Q: What does r2SCAN meta-GGA give for a substitutional nitrogen impurity (N_O) in an amorphous oxide of Ga and Zn in the atomic ratio 2:1 (charge +1, as N bonded to an O, with O bonded to Ga at 1.98 Å, Zn at 2.13 Å, and N bonded to Ga at 1.89 Å, Ga at 1.91 Å, Zn at 2.34 Å) (remark: a learned potential made the glass)?
A: The O-N bond length is 1.530 Å, the highest harmonic wavenumber of the defect's atoms, with the host held is 801 cm-1, the Bader charge of that O is -0.92 e and the Bader charge of that N is -0.94 e.

Task: estimate the r2SCAN meta-GGA result for nitrogen substituting for oxygen in amorphous InGaZnO4 with a low density of 4.75 g/cm³ (charge +1, as N bonded to an O, with O bonded to Ga at 1.88 Å, Ga at 1.97 Å, and N bonded to Ga at 1.94 Å, Zn at 2.10 Å, In at 2.29 Å, Ga at 2.33 Å) (remark: a learned potential made the glass).
Answer: O-N bond length 1.541 Å, highest harmonic wavenumber of the defect's atoms, with the host held 800 cm-1, Bader charge of that O -0.87 e and Bader charge of that N -0.96 e

Q: What does r2SCAN meta-GGA give for a substitutional nitrogen impurity (N_O) in an amorphous oxide of In and Zn in the atomic ratio 1:3 (charge +1, as N bonded to an O, with O bonded to In at 2.16 Å, In at 2.33 Å, Zn at 2.49 Å, and N bonded to Zn at 1.91 Å, Zn at 1.96 Å, Zn at 2.00 Å) (remark: a learned potential made the glass; the holes would rather be in the valence band)?
A: The O-N bond length is 1.553 Å, the highest harmonic wavenumber of the defect's atoms, with the host held is 710 cm-1, the Bader charge of that O is -0.90 e and the Bader charge of that N is -0.87 e.

Task: estimate the r2SCAN meta-GGA result for N on O's site in amorphous In-Zn oxide (In:Zn = 1:2) (charge +1, as N bonded to an O, with O bonded to In at 2.18 Å, In at 2.21 Å, and N bonded to Zn at 2.06 Å, Zn at 2.07 Å, In at 2.18 Å, In at 2.37 Å) (remark: a learned potential made the glass).
Answer: O-N bond length 1.585 Å, highest harmonic wavenumber of the defect's atoms, with the host held 695 cm-1, Bader charge of that O -0.90 e and Bader charge of that N -0.95 e

Task: estimate the r2SCAN meta-GGA result for one N atom replacing one O atom in amorphous In-Ga-Zn oxide (In:Ga:Zn atomic ratio 4:1:1) (charge +1, as N bonded to an O, with O bonded to Zn at 1.96 Å, In at 2.13 Å, and N bonded to Zn at 1.97 Å, In at 2.14 Å, In at 2.23 Å) (remark: a learned potential made the glass).
Answer: O-N bond length 1.520 Å, highest harmonic wavenumber of the defect's atoms, with the host held 778 cm-1, Bader charge of that O -0.89 e and Bader charge of that N -0.87 e

Task: estimate the r2SCAN meta-GGA result for one N atom replacing one O atom in amorphous In-Ga-Zn oxide (In:Ga:Zn atomic ratio 2:1:2) (charge +1, as N bonded to an O, with O bonded to Ga at 2.14 Å, In at 2.28 Å, In at 2.34 Å, and N bonded to Zn at 1.94 Å, Ga at 1.95 Å, Zn at 1.97 Å) (remark: a learned potential made the glass).
Answer: O-N bond length 1.514 Å, highest harmonic wavenumber of the defect's atoms, with the host held 793 cm-1, Bader charge of that O -0.91 e and Bader charge of that N -0.88 e

Q: What does r2SCAN meta-GGA give for one N atom replacing one O atom in amorphous In-Ga-Zn oxide (In:Ga:Zn atomic ratio 2:1:3) (charge +1, as N bonded to an O, with O bonded to Zn at 1.96 Å, Zn at 2.06 Å, In at 2.41 Å, and N bonded to In at 2.16 Å, In at 2.28 Å, In at 2.36 Å) (remark: a learned potential made the glass)?
A: The O-N bond length is 1.602 Å, the highest harmonic wavenumber of the defect's atoms, with the host held is 673 cm-1, the Bader charge of that O is -0.93 e and the Bader charge of that N is -0.91 e.

Task: estimate the r2SCAN meta-GGA result for N on O's site in amorphous In-Ga-Zn oxide (In:Ga:Zn = 3:1:1) (charge +1, as N bonded to an O, with O bonded to Zn at 2.06 Å, In at 2.19 Å, and N bonded to Ga at 1.91 Å, Ga at 1.95 Å, In at 2.38 Å) (remark: a learned potential made the glass).
Answer: O-N bond length 1.524 Å, highest harmonic wavenumber of the defect's atoms, with the host held 766 cm-1, Bader charge of that O -0.88 e and Bader charge of that N -0.91 e

Task: estimate the r2SCAN meta-GGA result for N occupying the oxygen site in a-Ga2O3 (charge +1, as N bonded to an O, with O bonded to Ga at 1.87 Å, and N bonded to Ga at 1.92 Å, Ga at 1.98 Å, Ga at 2.00 Å) (remark: a learned potential made the glass).
Answer: O-N bond length 1.500 Å, highest harmonic wavenumber of the defect's atoms, with the host held 825 cm-1, Bader charge of that O -0.83 e and Bader charge of that N -0.94 e

Task: estimate the r2SCAN meta-GGA result for a substitutional nitrogen impurity (N_O) in an amorphous oxide of In and Zn in the atomic ratio 1:1 (charge +1, as N bonded to an O, with O bonded to In at 2.12 Å, In at 2.27 Å, and N bonded to Zn at 1.99 Å, Zn at 2.01 Å, In at 2.15 Å) (remark: a learned potential made the glass).
Answer: O-N bond length 1.484 Å, highest harmonic wavenumber of the defect's atoms, with the host held 830 cm-1, Bader charge of that O -0.87 e and Bader charge of that N -0.83 e

Q: What does r2SCAN meta-GGA give for a substitutional nitrogen impurity (N_O) in an amorphous oxide of In and Ga in the atomic ratio 1:2 (charge +1, as N bonded to an O, with O bonded to Ga at 1.88 Å, Ga at 2.14 Å, and N bonded to Ga at 1.95 Å, Ga at 1.97 Å, Ga at 2.00 Å) (remark: a learned potential made the glass)?
A: The O-N bond length is 1.531 Å, the highest harmonic wavenumber of the defect's atoms, with the host held is 812 cm-1, the Bader charge of that O is -0.91 e and the Bader charge of that N is -0.95 e.

Q: What does r2SCAN meta-GGA give for a substitutional nitrogen impurity (N_O) in an amorphous oxide of In and Ga in the atomic ratio 1:1 (charge +1, as N bonded to an O, with O bonded to Ga at 2.06 Å, In at 2.12 Å, and N bonded to Ga at 1.89 Å, Ga at 1.96 Å, In at 2.20 Å) (remark: a learned potential made the glass)?
A: The O-N bond length is 1.475 Å, the highest harmonic wavenumber of the defect's atoms, with the host held is 897 cm-1, the Bader charge of that O is -0.90 e and the Bader charge of that N is -0.90 e.

Task: estimate the r2SCAN meta-GGA result for a substitutional nitrogen impurity (N_O) in an amorphous oxide of In and Zn in the atomic ratio 2:1 (charge +1, as N bonded to an O, with O bonded to Zn at 2.18 Å, Zn at 2.21 Å, In at 2.21 Å, and N bonded to In at 2.21 Å, In at 2.22 Å, In at 2.25 Å) (remark: a learned potential made the glass).
Answer: O-N bond length 1.549 Å, highest harmonic wavenumber of the defect's atoms, with the host held 718 cm-1, Bader charge of that O -0.92 e and Bader charge of that N -0.88 e

Q: What does r2SCAN meta-GGA give for N on O's site in amorphous In2O3 (charge +1, as N bonded to an O, with O bonded to In at 2.09 Å, and N bonded to In at 2.07 Å, In at 2.17 Å, In at 2.31 Å) (remark: a learned potential made the glass)?
A: The O-N bond length is 1.497 Å, the highest harmonic wavenumber of the defect's atoms, with the host held is 786 cm-1, the Bader charge of that O is -0.83 e and the Bader charge of that N is -0.86 e.

Q: What does r2SCAN meta-GGA give for N on O's site in amorphous In-Ga-Zn oxide (In:Ga:Zn = 2:2:1) (charge +1, as N bonded to an O, with O bonded to In at 2.03 Å, In at 2.39 Å, and N bonded to In at 2.15 Å, In at 2.19 Å, In at 2.30 Å) (remark: a learned potential made the glass)?
A: The O-N bond length is 1.527 Å, the highest harmonic wavenumber of the defect's atoms, with the host held is 720 cm-1, the Bader charge of that O is -0.83 e and the Bader charge of that N is -0.88 e.